Calculated properties

When a Hf(Al)-Hf(Al) pair in aluminum nitride AlN (charge -1, spin 1/2, about Cs symmetry, nucleus: Al with 4 N at 1.83 to 1.91 Å, 3.01 Å from the atom with the most spin) is calculated with DD-PBE0 on HSE06 geometries, the quadrupole coupling eQVzz/h of ²⁷Al is -2.76 MHz and the net spin on the atom (in its Voronoi cell) is 0.044 electrons.